Calculated properties

Task: estimate the DFT-r2SCAN result for α-vanadia (Pmmn, #59).
Answer: hole mass (harmonic mean over directions) 2.478 m_e

Task: estimate the r2SCAN+D3(BJ) result for C2P4O4Se3 (C2/c) (remark: doubtful).
Answer: hole mass (harmonic mean over directions) 1.056 m_e

Task: estimate the PBEsol+D3(BJ) result for CaS₂C₂O₆Cl₆ (R-3, #148) (remark: doubtful).
Answer: hole mass (harmonic mean over directions) 3.131 m_e

Q: What does DFT-PBEsol give for ZnSnO₃ (zinc metastannate) (Amm2, #38) (remark: doubtful)?
A: The hole mass (harmonic mean over directions) is 1.423 m_e.